Calculated properties

compound, case, theory, remark, "solute segregation energy, referenced to a substitutional site in bulk NiSi2 (negative values favour segregation) [eV]"
nickel substituted for silicon at the Σ11 (113)[1-10] symmetrical tilt grain boundary in fluorite-structured NiSi2, "substitutional at Si, d = 1.3 Å from the GB plane, antisite coverage 1 per 0.72 nm²", r2SCAN, not checked against measurements, 0.66